Calculated properties

Crystal & Space group & Theory & Result \\
\hline
monoclinic Na$_3$Sc$_2$PuSe$_6$ & C2/m & DFT (r2SCAN) & shortest Sc–Se bond length 2.74 Å; shortest Pu–Se bond length 2.90 Å; shortest Na–Se bond length 2.92 Å \\
Ta4WMo3 & Pmmm & DFT (r2SCAN) & shortest Ta–Mo bond length 2.78 Å; shortest Ta–W bond length 2.79 Å \\
monoclinic Ca$_4$RhPt & C2/c & DFT (r2SCAN) & shortest Ca–Rh bond length 2.86 Å; shortest Ca–Pt bond length 2.92 Å \\
Sc3Ti & Pmm2 & DFT (r2SCAN) & shortest Sc–Ti bond length 3.13 Å; Sc–Sc nearest-neighbor distance 3.14 Å \\
orthorhombic TiP$_4$O$_{12}$ & Pbcn & DFT (r2SCAN) & shortest P–O bond length 1.45 Å; shortest Ti–O bond length 1.87 Å \\
Sr2Pd3AgAl4 & P-4m2 & DFT (r2SCAN) & shortest Pd–Al bond length 2.54 Å; shortest Ag–Al bond length 2.58 Å; shortest Sr–Pd bond length 3.36 Å \\
orthorhombic Sr$_7$In$_3$O$_2$ & Cmmm & DFT (r2SCAN) & shortest Sr–O bond length 2.51 Å; In–In nearest-neighbor distance 3.33 Å; shortest Sr–In bond length 3.50 Å \\
orthorhombic NaCuMnSe$_2$S & Cmcm & DFT (r2SCAN) & shortest Cu–S bond length 2.26 Å; shortest Cu–Se bond length 2.37 Å; shortest Mn–Se bond length 2.55 Å; shortest Na–S bond length 2.93 Å \\
tetragonal Cs$_2$BaPa$_2$O$_7$ & I4/mmm & DFT (r2SCAN) & shortest Pa–O bond length 2.01 Å; shortest Ba–O bond length 2.97 Å; shortest Cs–O bond length 3.10 Å \\
TiV2Pd & P42/mmc & DFT (r2SCAN) & V–V nearest-neighbor distance 2.43 Å; Ti–Ti nearest-neighbor distance 2.46 Å; shortest V–Pd bond length 2.72 Å \\
Pd7PtAu4 & P-1 & DFT (r2SCAN) & shortest Pd–Au bond length 2.76 Å; Pd–Pd nearest-neighbor distance 2.76 Å; shortest Pd–Pt bond length 2.79 Å \\
K2CuH3 & Cmce & DFT (r2SCAN) & shortest Cu–H bond length 1.64 Å; shortest K–H bond length 2.69 Å \\
orthorhombic La$_6$SbS$_4$ & Cmcm & r2SCAN+rVV10 & shortest La–S bond length 2.86 Å; shortest La–Sb bond length 3.21 Å \\
monoclinic K$_3$Tb$_2$BiTe$_6$ & C2/m & r2SCAN+rVV10 & shortest Tb–Te bond length 3.11 Å; shortest Bi–Te bond length 3.14 Å; shortest K–Te bond length 3.47 Å \\
tetragonal Rh$_5$ZnIn$_4$ & P4/mmm & DFT (r2SCAN) & shortest Rh–Zn bond length 2.66 Å; shortest Rh–In bond length 2.73 Å \\
Ag3AuTe2 & P-1 & r2SCAN+rVV10 & shortest Au–Te bond length 2.66 Å; shortest Ag–Te bond length 2.83 Å; Ag–Ag nearest-neighbor distance 2.88 Å \\
rhombohedral Ti$_2$GaC & R3m & DFT (r2SCAN) & shortest Ti–C bond length 2.09 Å; shortest Ti–Ga bond length 2.84 Å \\
CaAl3(BO3)4 & R32 & DFT (r2SCAN) & shortest B–O bond length 1.36 Å; shortest Al–O bond length 1.84 Å; shortest Ca–O bond length 2.38 Å \\
orthorhombic Na$_7$H$_5$O & Cmcm & DFT (r2SCAN) & shortest Na–O bond length 2.25 Å; shortest Na–H bond length 2.28 Å \\
trigonal Sr$_3$NiGe$_2$O$_8$ & P$\bar{3}$m1 & r2SCAN+U & shortest Ge–O bond length 1.71 Å; shortest Ni–O bond length 2.07 Å; shortest Sr–O bond length 2.30 Å \\
tetragonal Y$_3$Ir$_2$Ga & P4/mmm & DFT (r2SCAN) & shortest Y–Ir bond length 2.94 Å; shortest Y–Ga bond length 3.08 Å \\
monoclinic Pd$_6$AuSb$_2$ & C2/m & DFT (r2SCAN) & shortest Pd–Sb bond length 2.70 Å; shortest Pd–Au bond length 2.77 Å \\
orthorhombic KInCl$_4$ & Pnna & r2SCAN+rVV10 & shortest In–Cl bond length 2.37 Å; shortest K–Cl bond length 3.15 Å \\
monoclinic Ba$_2$YF$_8$ & C2/m & DFT (r2SCAN) & shortest Y–F bond length 2.20 Å; F–F nearest-neighbor distance 2.55 Å; shortest Ba–F bond length 2.64 Å \\